Compound	Space group	Theory	Spectral reflectance R(λ) at 450 nm [%]	Spectral reflectance R(λ) at 550 nm [%]	Spectral reflectance R(λ) at 633 nm [%]	Spectral reflectance R(λ) at 650 nm [%]
Zr₃SnS	Pnma, #62	r2SCAN	49	50	55	55
AlTeS₂	R3̄m, #166	r2SCAN	24	48	52	51
Sr6Rh2Au	P-31m	r2SCAN	46	50	52	52
B2 VRu	-	r2SCAN	64	57	59	58
La₃Mg₃Pd₂In	P6̄2m, #189	r2SCAN	49	60	60	60
PdPtIn	C2/m, #12	r2SCAN	53	57	59	59
Ni₅Zn₄In	P4/mmm, #123	r2SCAN	32	51	57	58
Y3In	Pm-3m	r2SCAN	41	52	63	64
BaAg₅Al₇	Imm2, #44	r2SCAN	66	66	65	65
CrNiRuRh	Pmmm	r2SCAN	69	68	67	67
Rh₂HfAl	I4/mmm, #139	r2SCAN	36	44	54	56
Cu₈Zn₂Al	C2/m, #12	r2SCAN	41	77	92	93
Ni₆ZnP	R3̄m, #166	r2SCAN	52	54	54	54
Na₄Pt₃	P6/mmm, #191	r2SCAN	43	46	51	52
CuAg₆Au₅	Immm, #71	r2SCAN	43	80	93	93
Hf₂CTe	P6₃/mmc, #194	r2SCAN	35	45	51	51
Ca₂NiRhSn₄	Amm2, #38	r2SCAN	48	47	48	48
Ag₈Ga₂Al	C2/m, #12	r2SCAN	68	74	76	77
BaCu₂Ga₂Al	Cmcm, #63	r2SCAN	59	58	59	60
Sr2Ir2Zn3Ga	Cm	r2SCAN	53	58	57	57
V4W5Mo	C2/m	r2SCAN	55	56	59	60
CaPdZn₁₁	C2/m, #12	r2SCAN	66	69	73	73
Sc₃AuGe₃	C2/m, #12	r2SCAN	48	49	49	49
CaC2-type ytterbium dicarbide	-	r2SCAN	14	29	40	42
Ta₅Nb₅Ir₂	C2/m, #12	r2SCAN	58	61	65	65
Pd3PtAu4	I4/mmm	r2SCAN	52	58	63	64
TiIr₅Al₄	P4/mmm, #123	r2SCAN	45	43	46	47
Nb₃NiB₇	Cmcm, #63	r2SCAN	53	58	61	61
TaNbSe4	C2/m	r2SCAN+rVV10	22	32	44	46
Mg₂Pd₄AuTe	R3̄m, #166	r2SCAN	48	45	49	51
Ti₂CoCu	P4/mmm, #123	r2SCAN	50	46	45	45
Ti₅Mn₄In	P4/mmm, #123	r2SCAN	51	53	53	53